Within r2SCAN, an In atom (bonded to 5 O; to 6 O without the defect; 3.16 Å from the defect) at interstitial H (charge -1; as a hydroxyl; nearest metals Zn at 2.5 Å, Zn at 2.6 Å, Zn at 2.7 Å, Zn at 2.8 Å and Zn at 2.9 Å) in non-crystalline In-Zn oxide of metal composition In:Zn = 1:2 (remark: not checked against measurements; a learned potential made the glass; it may ionize in a larger cell; metals trap two of the electrons, and in HSE06 such forms are almost never as stable as charge +1; includes a lasting rearrangement of the glass; without the cell's charged background, about 0.2 eV higher per unit of positive charge; with the core hole its sign may differ) is found to have an initial-state chemical shift of the In 1s binding energy from its mean in the defect-free film of 0.12 eV and an In 1s BE shift (initial state only, same atom, defective minus pristine) of 0.24 eV.

diffusion of the interstitial H along the Σ5 (001) twist grain boundary in diamond-cubic Si (charge +1) was studied in PBEsol (remark: not checked against measurements; no finite-size charge correction), where its migration barrier Em, [310] direction equals 0.86 eV, its migration barrier Em, [-130] direction equals 0.76 eV and its excess migration barrier over bulk for the easiest direction equals 0.45 eV.

Within transition-state theory on RPBE//r²SCAN+rVV10, the reaction NH2N(CH3)2(g) → NH2* + N(CH3)2* (dissociative adsorption; NH2 goes to the N rest atom and N(CH3)2 to the Al adatom) at an adatom and the nearest rest atom (bare Al and bare N) on clean AlN(000-1)-2×2 with Al adatoms (1.00 nm² cell) (remark: r2SCAN+rVV10 missed its lab check on barriers) is found to have a base-10 logarithm of the per-site rate (s⁻¹, per free site) of barrier crossing from the gas at 1 Torr and 1100 °C of 2.1, a base-10 logarithm of the per-site rate (s⁻¹, per free site) of barrier crossing from the gas at 1 Torr and 1350 °C of 2.1, a base-10 logarithm of the per-site rate (s⁻¹, per free site) of barrier crossing from the gas at 1 Torr and 1600 °C of 2.1, a log10 of the surface reaction rate constant in s⁻¹, starting from the adsorbed state, at 1100 °C of 8.6, a log10 of the surface reaction rate constant in s⁻¹, starting from the adsorbed state, at 1350 °C of 9.3 and a log10 of the surface reaction rate constant in s⁻¹, starting from the adsorbed state, at 1600 °C of 9.9.

Within r²SCAN+rVV10, a surface C atom (bonded to 3 H, and to B of the adsorbate; 0.3 Å below the adsorbate-free surface's top heavy atom) beside reacted BCl3 (split into CH3BCl2 (with CH3 from the slab, with no bond to the surface) and Cl (on Si)) on amorphous SiO2 with 2.1 OSiMe3 and 2.1 OH per nm² (coverage 0.69 per nm²) (remark: one small patch, and a learned potential made the glass; the surface is metastable, as it has a lower form; other products may be lower) is found to have a bond distance R(C–H) of 1.09 Å and a C(surface)-B(adsorbate) bond distance of 1.55 Å.

the dissociation of adsorbed SiH2Cl2 into adsorbed SiHCl2 and H on CH2CHCH2-precovered Co/Si-terminated CoSi(100) (3.4 CH2CHCH2/nm²) (1.17 nm² cell) was studied in harmonic transition-state theory on RPBE//rev-vdW-DF2 (remark: the layer rearranges into a higher form than its reference, and a lower one may exist; an adsorbed state may be short-lived; it may split as it lands; the reactant is unbound in this method, so this means little), where its 200 °C forward rate constant, log10(k/s⁻¹) equals 11.6, its 300 °C forward rate constant, log10(k/s⁻¹) equals 11.9 and its 400 °C forward rate constant, log10(k/s⁻¹) equals 12.2.

Within r²SCAN ΔSCF on r²SCAN+rVV10 geometries, a surface O atom (bonded to Ga, and to Cl of the adsorbate; 0.3 Å above the adsorbate-free surface's top heavy atom) beside reacted Cl2 (split into Cl (on O) and Cl (on Ga)) on bare β-Ga2O3(010) (coverage 0.73 per nm²) (remark: its lab check passed, but had no case like this; the surface is metastable, as it has a lower form; other products may be lower) is found to have an initial-state contribution to the O 1s core-level shift relative to the substrate peak of 2.55 eV.

gaseous RuH(CH2CHCH2)(cod) (cod: 1,5-cyclooctadiene) was studied in ωB97X-D3(BJ), where its dipole moment equals 1.11 D.

an isolated slab with 6 metal-atom layers built from bulk P42/nmc ZrO2 in the (101) orientation (indexed on a 3.6 × 3.6 × 5.2 Å cell, bare, doped with 1 Hf for Zr per 45 Å² cell, dopants in the outermost cation layer) was studied in r²SCAN+rVV10 (remark: not checked against measurements), where its mean bond-vector displacement upon doping in cation plane 1 from the face nearest the dopants equals 0.04 Å, its mean bond-vector displacement upon doping in cation plane 2 from the face nearest the dopants equals 0.01 Å, its mean bond-vector displacement upon doping in cation plane 3 from the face nearest the dopants equals 0.00 Å, its mean bond-vector displacement upon doping in cation plane 4 from the face nearest the dopants equals 0.00 Å, its mean bond-vector displacement upon doping in cation plane 5 from the face nearest the dopants equals 0.01 Å and its mean bond-vector displacement upon doping in cation plane 6 from the face nearest the dopants equals 0.02 Å.

The Li(Ge) defect in quartz-type GeO2 was studied in r²SCAN with HSE06 band edges (remark: an unsure finite-size correction; the host's gap may be too narrow; the carriers probably lie mostly on the host's atoms), where its (2−/3−) thermodynamic transition level above the valence band edge equals 4.32 eV and its (2−/3−) thermodynamic transition level below the conduction band edge equals 1.16 eV.

An O vacancy with one H 3.0 Å away (charge 0; as H on metal; the missing O was bonded to 1 In, 1 Ga and 1 Zn; the metals nearest to the vacant site are Zn at 1.7 Å, In at 2.1 Å, Ga at 2.5 Å, Zn at 3.2 Å and Zn at 3.5 Å) in a-InGaZnO4 model prepared by cooling at 270 K/ps was studied in HSE06 (remark: not checked against measurements; a learned potential made the glass), where its E(q) − [E(q+1) + E(q−1)]/2 (positive means charge state q is never stable) equals 0.95 eV.

Within r²SCAN on HSE06 geometries, a N(O)-Si(Al) pair in corundum (Al2O3) (charge -1, spin 1/2, about C1 symmetry, nucleus: N with 1 Si at 1.68 Å and 3 Al at 1.85 to 1.96 Å, part of the defect, 1.68 Å from the atom with the most spin) (remark: this charge is never the stable one) is found to have a ¹⁴N nuclear quadrupole coupling constant of 1.01 MHz and a net unpaired spin inside the atomic Voronoi polyhedron of 0.040 electrons.

An In atom (with a share of the trapped electrons; neighbours O at 2.19, 2.25, 2.25, 2.31 and 2.32 Å; nearest metal In at 2.85 Å; 3.73 Å from the defect) at an O vacancy holding one H (charge -1; as H on metal; the missing O was bonded to 1 In and 2 Ga; nearest metals Ga at 1.9 Å, Ga at 2.0 Å, In at 2.3 Å, In at 3.0 Å and Zn at 3.5 Å) in amorphous In-Ga-Zn-O (In:Ga:Zn = 2:1:1) was studied in HSE06 ΔSCF on r²SCAN geometries (remark: not checked against measurements; a learned potential made the glass; it may ionize in a larger cell; metals trap two of the electrons, and in HSE06 such forms are almost never as stable as charge +1; without the cell's charged background, about 0.2 eV higher per unit of positive charge), where its In 3d core-level shift (CLS) from the mean In binding energy in the pristine film equals -0.49 eV.